Crystal & System & Functional & Remark & Result \\
\hline
F-43m AlP containing 7.6×10²⁰ cm⁻³ of O_P defects (3.12% of P sites) & periodic array of neutral dopants, at the undoped r2SCAN lattice, site symmetry 3m, no spin-orbit coupling & HSE06 on r2SCAN geometries & not checked against measurements & shift on doping of the lowest level into which the conduction band edge splits (minority spin) -0.229 eV; spectral weight of the lowest level into which the conduction band edge splits (minority spin) 21 %; shift on doping of the second-lowest level into which the conduction band edge splits (minority spin) 0.048 eV; spectral weight of the second-lowest level into which the conduction band edge splits (minority spin) 65 %; shift on doping of the third-lowest level into which the conduction band edge splits (minority spin) 0.471 eV; spectral weight of the third-lowest level into which the conduction band edge splits (minority spin) 12 % \\
InGaZnO4 (R3m) with Sb on 25% of the Zn sites (3.1×10²¹ cm⁻³) & crystal with Ga and Zn in separate layers, periodic array of neutral dopants, at the undoped r2SCAN lattice, site symmetry 1, no spin-orbit coupling & r²SCAN & not checked against measurements; the host is distorted throughout the cell; another form is close in energy, and other methods may prefer it & shift on doping of the lowest level into which the conduction band edge splits -1.492 eV; spectral weight of the lowest level into which the conduction band edge splits 35 %; shift on doping of the second-lowest level into which the conduction band edge splits 0.769 eV; spectral weight of the second-lowest level into which the conduction band edge splits 56 % \\
F-43m AlSb containing 2.7×10²⁰ cm⁻³ of C_Sb defects (1.56% of Sb sites) & periodic array of neutral dopants, at the undoped r2SCAN+rVV10 lattice, no spin-orbit coupling & TASK on r2SCAN geometries & not checked against measurements & shift on doping of the lowest level into which the conduction band edge splits -0.027 eV; spectral weight of the lowest level into which the conduction band edge splits 79 %; shift on doping of the second-lowest level into which the conduction band edge splits 0.107 eV; spectral weight of the second-lowest level into which the conduction band edge splits 11 % \\
diamond-structure Si (Fd-3m) in which V replaces 1.56% of the atoms (N_V = 7.7×10²⁰ cm⁻³) & periodic array of neutral dopants, at the undoped r2SCAN lattice, no spin-orbit coupling & TASK on r2SCAN geometries & not checked against measurements; its carriers are neither clearly free nor bound & shift on doping of the lowest level into which the conduction band edge splits (majority spin) 0.050 eV; spectral weight of the lowest level into which the conduction band edge splits (majority spin) 67 %; shift on doping of the second-lowest level into which the conduction band edge splits (majority spin) 0.220 eV; spectral weight of the second-lowest level into which the conduction band edge splits (majority spin) 10 %; shift on doping of the third-lowest level into which the conduction band edge splits (majority spin) 0.402 eV; spectral weight of the third-lowest level into which the conduction band edge splits (majority spin) 14 % \\
4H-SiC (P63mc) with Pb on 6.25% of the C sites (3.0×10²¹ cm⁻³) & periodic array of neutral dopants, site beside 4 Si (hexagonal), at the undoped r2SCAN lattice, site symmetry 3m, no spin-orbit coupling & TASK on r2SCAN geometries & not checked against measurements; the structure may be peculiar to so small a cell; another form is close in energy, and other methods may prefer it; the doped cell is a semimetal; the conduction band edge is ill-defined & shift on doping of the lowest level into which the conduction band edge splits -3.246 eV; spectral weight of the lowest level into which the conduction band edge splits 8 %; shift on doping of the second-lowest level into which the conduction band edge splits -0.284 eV; spectral weight of the second-lowest level into which the conduction band edge splits 15 %; shift on doping of the third-lowest level into which the conduction band edge splits 0.090 eV; spectral weight of the third-lowest level into which the conduction band edge splits 34 % \\
cubic BN (F-43m) with Se on 3.12% of the N sites (2.7×10²¹ cm⁻³) & periodic array of neutral dopants, at the undoped r2SCAN lattice, no spin-orbit coupling & TASK on r2SCAN geometries & not checked against measurements & shift on doping of the lowest level into which the conduction band edge splits -0.574 eV; spectral weight of the lowest level into which the conduction band edge splits 32 %; shift on doping of the second-lowest level into which the conduction band edge splits -0.113 eV; spectral weight of the second-lowest level into which the conduction band edge splits 66 % \\
P63mc phase of GaN incorporating 1.2×10²¹ Pb atoms per cm³ in place of 2.78% of its Ga atoms & periodic array of neutral dopants, at the undoped r2SCAN lattice, no spin-orbit coupling & LAK on r2SCAN geometries & not checked against measurements; the conduction band edge is ill-defined & shift on doping of the lowest level into which the conduction band edge splits (majority spin) -0.969 eV; spectral weight of the lowest level into which the conduction band edge splits (majority spin) 43 %; shift on doping of the second-lowest level into which the conduction band edge splits (majority spin) 0.442 eV; spectral weight of the second-lowest level into which the conduction band edge splits (majority spin) 56 % \\
F-43m AlSb containing 5.4×10²⁰ cm⁻³ of Sn_Al defects (3.12% of Al sites) & periodic array of neutral dopants, at the undoped r2SCAN+rVV10 lattice, no spin-orbit coupling & HSE06 on r2SCAN geometries & not checked against measurements; the conduction band edge is ill-defined & shift on doping of the lowest level into which the conduction band edge splits (minority spin) -0.124 eV; spectral weight of the lowest level into which the conduction band edge splits (minority spin) 48 %; shift on doping of the second-lowest level into which the conduction band edge splits (minority spin) 0.056 eV; spectral weight of the second-lowest level into which the conduction band edge splits (minority spin) 50 % \\
2H-phase MoTe$_2$ (P63/mmc) with 6.25% substitution of I for Te (dopant density 1.6×10²¹ cm⁻³) & bulk layered crystal, periodic array of neutral dopants, at the undoped r2SCAN+rVV10 lattice, site symmetry 3m, no spin-orbit coupling & HSE06 on r2SCAN+rVV10 geometries & not checked against measurements; another form is close in energy, and other methods may prefer it; its carriers are neither clearly free nor bound; the conduction band edge is ill-defined & shift on doping of the lowest level into which the conduction band edge splits -0.673 eV; spectral weight of the lowest level into which the conduction band edge splits 32 %; shift on doping of the second-lowest level into which the conduction band edge splits 0.135 eV; spectral weight of the second-lowest level into which the conduction band edge splits 50 % \\
rhombohedral (R3m) InGaZnO$_{4}$ in which 6.25% of the In is replaced by Pb ([Pb] = 7.7×10²⁰ cm⁻³) & gallium and zinc occupying different crystal layers, neutral dopant superlattice, r2SCAN cell parameters of the undoped host, SOC excluded & LAK on r2SCAN geometries & not checked against measurements; its carriers are neither clearly free nor bound; the conduction band edge is ill-defined & shift on doping of the lowest level into which the conduction band edge splits (majority spin) -0.789 eV; spectral weight of the lowest level into which the conduction band edge splits (majority spin) 43 %; shift on doping of the second-lowest level into which the conduction band edge splits (majority spin) 0.440 eV; spectral weight of the second-lowest level into which the conduction band edge splits (majority spin) 57 % \\
heavily O-doped 4H-SiC (P6_3mc) with 6.25% substitution on the C sublattice (3.0×10²¹ cm⁻³) & periodic array of neutral dopants, site beside 4 Si (hexagonal), at the undoped r2SCAN lattice, site symmetry m, no spin-orbit coupling & LAK on r2SCAN geometries & not checked against measurements; the structure may be peculiar to so small a cell; another form is close in energy, and other methods may prefer it; the conduction band edge is ill-defined & shift on doping of the lowest level into which the conduction band edge splits -2.829 eV; spectral weight of the lowest level into which the conduction band edge splits 9 %; shift on doping of the second-lowest level into which the conduction band edge splits -0.220 eV; spectral weight of the second-lowest level into which the conduction band edge splits 19 %; shift on doping of the third-lowest level into which the conduction band edge splits 0.091 eV; spectral weight of the third-lowest level into which the conduction band edge splits 43 % \\
γ-InSe (R3m) with Ge on 3.12% of the In sites (5.3×10²⁰ cm⁻³) & bulk layered crystal, periodic array of neutral dopants, site beside 3 Se and 1 In (in its layer's upper half, along z), at the undoped r2SCAN+rVV10 lattice, site symmetry 3m, no spin-orbit coupling & LAK on r2SCAN+rVV10 geometries & not checked against measurements; another form is close in energy, and other methods may prefer it; the conduction band edge is ill-defined & shift on doping of the lowest level into which the conduction band edge splits (majority spin) -0.442 eV; spectral weight of the lowest level into which the conduction band edge splits (majority spin) 47 %; shift on doping of the second-lowest level into which the conduction band edge splits (majority spin) 0.249 eV; spectral weight of the second-lowest level into which the conduction band edge splits (majority spin) 50 % \\
3C polytype of SiC (F-43m) with oxygen substituting for 3.12% of the carbon at a dopant density of 1.5×10²¹ cm⁻³ & periodic array of neutral dopants, at the undoped r2SCAN lattice, site symmetry 3m, no spin-orbit coupling & r²SCAN & not checked against measurements; another form is close in energy, and other methods may prefer it & shift on doping of the lowest level into which the conduction band edge splits -0.558 eV; spectral weight of the lowest level into which the conduction band edge splits 30 %; shift on doping of the second-lowest level into which the conduction band edge splits 0.072 eV; spectral weight of the second-lowest level into which the conduction band edge splits 66 % \\
cubic diamond (Fd-3m) with 1.56% substitution of C by Sb (dopant density 2.8×10²¹ cm⁻³) & periodic array of neutral dopants, at the undoped r2SCAN lattice, no spin-orbit coupling & r²SCAN & not checked against measurements & shift on doping of the lowest level into which the conduction band edge splits -0.320 eV; spectral weight of the lowest level into which the conduction band edge splits 47 %; shift on doping of the second-lowest level into which the conduction band edge splits -0.067 eV; spectral weight of the second-lowest level into which the conduction band edge splits 48 % \\
2H-WSe$_2$:Zr (P63/mmc, [Zr] = 6.7×10²⁰ cm⁻³, 4.17% of W sites) & bulk layered crystal, periodic array of neutral dopants, at the undoped r2SCAN+rVV10 lattice, no spin-orbit coupling & HSE06 on r2SCAN+rVV10 geometries & not checked against measurements; its carriers are neither clearly free nor bound & shift on doping of the lowest level into which the conduction band edge splits -0.021 eV; spectral weight of the lowest level into which the conduction band edge splits 36 %; shift on doping of the second-lowest level into which the conduction band edge splits 0.052 eV; spectral weight of the second-lowest level into which the conduction band edge splits 32 %; shift on doping of the third-lowest level into which the conduction band edge splits 0.126 eV; spectral weight of the third-lowest level into which the conduction band edge splits 28 % \\